DFT results

Task: estimate the PBE result for ordered Cs1.5Rb1.5OBr [No. 69].
Answer: calculated band gap 0.3 eV

Task: estimate the HSE06 result for ordered Si0.5Ge0.5 [No. 166] (under biaxial strain of +3% in the (10-10) plane) (remark: doubtful: the step to a band edge, which was taken from another method's bands, may not hold here).
Answer: calculated smallest direct gap 0.673 eV

Task: estimate the optB86b-vdW result for hexagonal-diamond Ge (under biaxial strain of +2.4% in the (10-10) plane) (remark: doubtful: it includes the strain energy of another functional's geometry).
Answer: energy relative to the unstrained cell 5.371 meV/atom

Task: estimate the r2SCAN+rVV10 result for ScGaSe2Te [R3m].
Answer: calculated band gap 0.4 eV

Q: What does r2SCAN+D3(BJ) give for ordered GaAs0.5Sb0.5 [No. 160] (same cell size and shape as In2AsSb) (remark: doubtful)?
A: The density of states within about 0.2 eV of the Fermi level is 0.055 states/eV per atom.

Task: estimate the SevenNet-0+D3(BJ) (machine-learned potential) result for ordered In0.25Ga0.75Se0.625S0.375 [No. 156] (+1.6% uniaxial deformation along [11-20]).
Answer: energy relative to the unstrained cell 1.280 meV/atom and uniaxial stress, positive in tension 1.018 GPa

Task: estimate the LDA result for InB2N3 [Cmcm].
Answer: electron effective mass 0.43 electron masses

Task: estimate the PET-OMat-S (machine-learned potential) result for FeCo4Ni3 [No. 115].
Answer: volume 11 Å³ per atom

Task: estimate the rev-vdW-DF2 result for Ir3Al [Pm-3m] (on the lattice of Ir3In) (remark: without LO-TO splitting).
Answer: highest zone-center phonon 186 cm⁻¹

Task: estimate the PET-MAD-S 1.6 (machine-learned potential) result for Na2ClF [No. 123].
Answer: volume 18 Å³ per atom

Task: estimate the PBEsol result for TaNb2N3 [No. 155] (under biaxial strain of -3% in the (0001) plane, other dimensions fixed).
Answer: mean distance to the nearest neighbour 2.175 Å, shortest distance from Nb to its first shell of neighbours 2.177 Å and longest distance from Nb to its first shell of neighbours 2.183 Å

Q: What does GW (G0W0 from PBE) give for wurtzite BeS [No. 186]?
A: The calculated smallest direct gap is 6.593 eV.